Simulation summary

beta-gallium(III) oxide in C2/m, no. 12, Li on the Ga site next to an O vacancy defect, CN(O site) = 3 Ga at 1.91 Å on average, CN(Ga site) = 6 O at 2.00 Å on average, total moment 1 μ_B in the -1 charge state and 0 μ_B in the -2 charge state, using the metastable structure of the -2 charge state
functional: r²SCAN
remark: one charge is never the lowest (negative U); this method missed its lab check
transition level ε(-1/-2) measured from the VBM: 2.62 eV
transition level ε(-1/-2) measured down from the CBM: 0.40 eV

bare TiN(100) slab, one impact of a neutral 25 eV Xe atom, incidence along the surface normal, lateral distance 1.08 Å to an N at the top and 1.12 Å to a Ti 0.2 Å below the top, slab temperature 0 K
functional: r2SCAN molecular dynamics
remark: not checked against measurements; one trajectory, not a mean
residual broken-bond count in the slab: 0.00

aqueous cleavage of the Si-O bond of Si(OH)3-OB(OH)2 (a cluster model of borosilicate glass) by HF with H3PO4, 1 M pre-complexed etchant, +3 explicit H2O, associative route
functional: PBE0-D3(BJ)/SMD//B3LYP-D4
remark: this method missed its lab check
G(reactant complex) − G(separated reactants) at 25 °C: 13.0 kJ mol⁻¹
free energy of activation from the separated reactants to the first transition state at 25 °C (Si–F bond formation with 2 hydrogen transfers): 63.7 kJ mol⁻¹
ΔG(INT1, adduct) at 25 °C relative to separated reactants: 19.8 kJ mol⁻¹
G(TS2) − G(separated reactants) for H transfer at 25 °C: 27.6 kJ mol⁻¹
ΔG of the second intermediate vs. separated reactants (adduct, 25 °C): 14.4 kJ mol⁻¹
Gibbs energy of the third reaction intermediate (adduct) minus the summed Gibbs energies of the individual reactants at 25 °C: 18.4 kJ mol⁻¹

a regular Si-Si bond with added H and F near the interface of Si4O5N2 on Si(001), 1.0 Å into the Si from interface 1
functional: r²SCAN
remark: one site in one model; shallow levels aren't counted
stable charge q for EV ≤ EF ≤ EC of Si: 0.00 e

aqueous oxidation of the Si-Si bond of Si(NH2)3-SiH3 (a cluster model of silicon-rich nitride) by H2O2, 3 extra explicit H2O, [etchant] = 1 M, multistep oxidation pathway
functional: LC-ωPBE-D3(BJ)/SMD//B3LYP-D4
remark: this method missed its lab check
Gibbs free energy barrier at 25 °C (largest rise from the reactants or any preceding minimum): 63.0 kJ mol⁻¹
per-bond log10 TST rate (rate in s⁻¹) for 1 M etchant at T = 25 °C: 1.8

gaseous imidazole, N atom (bonded to H and 2 C), free gas-phase molecule
functional: CCSD(T) with a fixed core hole on r2SCAN+rVV10 geometries
N 1s chemical shift referenced to the nitrogen atom bonded to 3 H in the free NH3 molecule: 1.20 eV

hafnon (hafnium silicate), P on the Si site next to P on the Si site, charge +1, spin 1/2, about C1 symmetry, nucleus: Hf with 8 O at 2.10 to 2.37 Å, 3.52 Å from the atom with the most spin
functional: HSE06
remark: this charge is never the stable one; the isotropic part lacks core polarization
¹⁷⁷Hf HFC principal value Aii (lowest in magnitude): -5.87 MHz
¹⁷⁷Hf A-tensor eigenvalue of intermediate magnitude: -7.08 MHz
largest-magnitude principal value of the ¹⁷⁷Hf hyperfine tensor: -7.15 MHz

zinc-blende AlAs in F-43m, O on As's site next to Si on Al's site, charge 0, C3v symmetry, local vibrational mode: the 4th highest of 8, 2-fold degenerate, in a phonon gap
functional: r²SCAN
proportion of the vibrational mode's kinetic energy localised on the silicon of the defect: 0.18
normalized kinetic energy distribution (KED) weight of the Al atom contributing most to the mode out of 3 nearby: 0.07
normalized kinetic energy distribution (KED) weight of the Al atom contributing 2nd most to the mode out of 3 nearby: 0.07
mode kinetic energy fraction on the 3rd-largest contributor of 3 nearby Al atoms: 0.07
proportion of the vibrational mode's kinetic energy carried by an Al neighbour 1.90 Å away from the O of the defect (greatest share of 3 such neighbours): 0.04
fraction of the mode's kinetic energy on an Al atom 1.90 Å from the defect's O (2nd largest fraction among 3 such atoms): 0.04